Calculated properties

* 5-layer stack of InSe in AbbA BccB AbbA CaaC AbbA stacking, stacking sequence read from the bottom up, capital letters denote anions: r2SCAN+rVV10 (remark: not checked against measurements) conduction band minimum relative to the vacuum above (at Γ) -4.577 eV, share of the conduction band minimum on layer 1 from the bottom 15 %, share of the conduction band minimum on layer 2 from the bottom 25 %, share of the conduction band minimum on layer 3 from the bottom 27 %, share of the conduction band minimum on layer 4 from the bottom 21 %, share of the conduction band minimum on layer 5 from the bottom 13 %